Computed values

When a periodically ordered alloy containing 1 Li_Mo per 16 Mo lattice sites in Mo (Im-3m) (neutral Mo15Li cell of symmetry Pm-3m, in tension along [100], other stresses relaxed) is calculated with DFT (PBEsol) (remark: not checked against measurements; earlier instabilities weren't tested), the ideal tensile strength (first peak of the true stress) is 26.1 GPa, the engineering tensile strain at the peak stress is 12.5 % and the change in the ideal tensile strength from the pure host's is -13.3 %.
We ran RPBE on the perfect fcc lattice of copper (pulled normal to (410) at 0 K with the lateral lattice held and no shear, in its smallest cell, which allows no slip) (remark: not checked against measurements) and found that its ideal tensile strength (the highest normal stress) is 19.0 GPa.